{"compound": "triclinic Cu4 In4 S4 Se1 Te3", "space_group": "P1, triclinic", "method": "vdW-DF2", "ΔE_mix vs. P1 CuInSeS and P1 CuInTeS [meV per atom]": 3.516}